DFT (r2SCAN) gives Ag1 O2 Pd1 (Pmmm, No. 47) (in the AgCuO2 lattice) (remark: doubtful: two programs disagree under PBEsol) a mean distance d_avg of the 4 nearest atoms from the Pd site of 1.977 Å.